{"compound": "Mg6AuIn3", "space_group": "P21/m", "method": "DFT (r2SCAN)", "(ρλ)_max (worst transport axis) [×10⁻¹⁶ Ω m²]": 15.5}
{"compound": "YbAg2Se2", "space_group": "P-3m1", "method": "DFT (r2SCAN)", "(ρλ)_max (worst transport axis) [×10⁻¹⁶ Ω m²]": 286}
{"compound": "Ba2CuAu6Bi", "space_group": "C2/m", "method": "DFT (r2SCAN)", "(ρλ)_max (worst transport axis) [×10⁻¹⁶ Ω m²]": 52.5}
{"compound": "LaRh12B6", "space_group": "R-3m", "method": "DFT (r2SCAN)", "(ρλ)_max (worst transport axis) [×10⁻¹⁶ Ω m²]": 14.1}
{"compound": "Y6CoZn5", "space_group": "Immm", "method": "DFT (r2SCAN)", "(ρλ)_max (worst transport axis) [×10⁻¹⁶ Ω m²]": 20.9, "current spin polarization [%]": 36}
{"compound": "MoMn2", "space_group": "P6_3/mmc", "method": "DFT (r2SCAN)", "(ρλ)_max (worst transport axis) [×10⁻¹⁶ Ω m²]": 34.5}
{"compound": "NbMnPd6", "space_group": "P4/mmm", "method": "DFT (r2SCAN)", "(ρλ)_max (worst transport axis) [×10⁻¹⁶ Ω m²]": 57.3, "current spin polarization [%]": 23}
{"compound": "La2Pt4GaP3", "space_group": "P-4m2", "method": "DFT (r2SCAN)", "(ρλ)_max (worst transport axis) [×10⁻¹⁶ Ω m²]": 28.4}